1. AlCuTeSe (Cc), interstitial H atom, growth conditions giving the lowest defect formation energy: r²SCAN with HSE06 band edges (remark: further charges may be stable) ΔEf(q = +1) with the Fermi energy at the VBM 1.22 eV, ΔEf(q = 0) with the Fermi energy at the VBM 1.95 eV, ΔEf(q = -1) with the Fermi energy at the VBM 2.63 eV
2. VSrN2 (P2_1/c), (110) surface, outermost layer half a layer of V2N4, subsurface SrV: r2SCAN average surface stress (fxx + fyy)/2 (positive in tension) 0.0 N/m
3. monoclinic ZrO2, substitutional La on the Zr site neighboring substitutional Ti on the Zr site: HSE06 (remark: the host may rearrange around La_Zr–Ti_Zr(+2)) total magnetization for charge state q = +2 3 μ_B
4. BaSr2O3 (P-3m1), Cl on O's site, site 1b at 0 0 0.5: HSE06 (remark: further charges may be stable) charge-state transition level (+/0) referenced to the VBM 4.14 eV, donor ionization energy (+/0) 0.01 eV
5. InAu2Pr (Fm-3m), (100) surface, outermost layer PrIn, subsurface 2 Au: r2SCAN work function Φ 3.24 eV
6. BiNiLa2 (Pnma), (001) surface, outermost layer La, subsurface Bi: r²SCAN+rVV10 average surface stress (fxx + fyy)/2 (positive in tension) 0.7 N/m
7. orthorhombic SiSe2, substitutional P on the Si site, growth conditions giving the lowest defect formation energy: r²SCAN+rVV10 with HSE06 band edges ΔEf(q = +1) with the Fermi energy at the VBM -0.38 eV, ΔEf(q = 0) with the Fermi energy at the VBM 0.90 eV, ΔEf(q = -1) with the Fermi energy at the VBM 2.50 eV
8. PmPr2Cs3S6 (C2/m), substitutional F on the S site, 4i, frac. coords. 0.23 0 0.69, growth conditions minimizing the defect's E_form: r²SCAN+rVV10 with HSE06 band edges ΔEf(q = +1) with the Fermi energy at the VBM -2.02 eV, ΔEf(q = 0) with the Fermi energy at the VBM 0.94 eV